| compound | space group | method | remark | result |
|---|---|---|---|---|
| In2PSb | I-42d | r²SCAN | - | hole mass (harmonic mean over directions) 0.080 m_e |
| tin scandium sulfide SnSc4S7 | P-3m1, no. 164 | rVV10 | - | hole mass (harmonic mean over directions) 1.115 m_e; shear modulus (Hill average) 20.85 GPa; Young's modulus (Hill average) 53.65 GPa; elastic constant C11 104.6 GPa; elastic constant C12 33.03 GPa |
| lead mercury sulfide Pb5HgS6 | P-3m1, no. 164 | r²SCAN | - | hole mass (harmonic mean over directions) 0.287 m_e |
| magnesium gallium bismuth oxide Mg2GaBiO6 | R3, no. 146 | AM05 | - | hole mass (harmonic mean over directions) 1.954 m_e |
| Mg2PbGeN4 | Pmn21, no. 31 | LDA | doubtful | hole mass (harmonic mean over directions) 0.768 m_e |
| Ga2AlBAs4 | P-42m, no. 111 | GGA-PBEsol | - | hole mass (harmonic mean over directions) 0.165 m_e; shear modulus (Hill average) 50.87 GPa; Young's modulus (Hill average) 126.5 GPa; elastic constant C11 134.5 GPa; elastic constant C12 57.58 GPa |
| MgAs4O8 | P-1, no. 2 | r²SCAN+D3(BJ)-ATM | doubtful | hole mass (harmonic mean over directions) 1.526 m_e |
| CuAl3As2S2 | P-4m2, no. 115 | LDA | - | hole mass (harmonic mean over directions) 0.417 m_e |
| cesium gold carbide CsAuC2 | P42/mmc, no. 131 | r²SCAN+SOC | doubtful | hole mass (harmonic mean over directions) 0.761 m_e |
| magnesium cadmium mercury selenide MgCdHgSe3 | Imm2, no. 44 | GGA-PBEsol | - | hole mass (harmonic mean over directions) 0.165 m_e; shear modulus (Hill average) 14.76 GPa; Young's modulus (Hill average) 40.31 GPa; Poisson's ratio (Hill average) 0.365; longitudinal speed of sound in a polycrystal 3.481 km/s |
| sodium aluminum hydride NaAlH4 | Cmcm, no. 63 | r²SCAN | doubtful | hole mass (harmonic mean over directions) 1.538 m_e |
| LiAgGa2Se3Te | P1, no. 1 | GGA-PBEsol | - | hole mass (harmonic mean over directions) 0.295 m_e; shear modulus (Hill average) 17.39 GPa; Young's modulus (Hill average) 46.08 GPa; Poisson's ratio (Hill average) 0.325; longitudinal speed of sound in a polycrystal 3.611 km/s |
| CaTaNO2 | P4mm, no. 99 | r²SCAN | doubtful | hole mass (harmonic mean over directions) 0.721 m_e |
| ordered CdSe0.2Te0.8 | R3m, no. 160 | GGA-PBEsol | - | hole mass (harmonic mean over directions) 0.124 m_e; shear modulus (Hill average) 14.28 GPa; Young's modulus (Hill average) 38.54 GPa; elastic constant C11 65.80 GPa; elastic constant C12 33.01 GPa |
| AuAsO4 | I-4 | LDA | - | hole mass (harmonic mean over directions) 2.863 m_e |
| ordered LiBeP0.5Sb0.5 | P4mm, no. 99 | GGA-PBEsol | - | hole mass (harmonic mean over directions) 0.270 m_e; shear modulus (Hill average) 27.09 GPa; Young's modulus (Hill average) 69.48 GPa; elastic constant C11 145.7 GPa; elastic constant C12 5.78 GPa |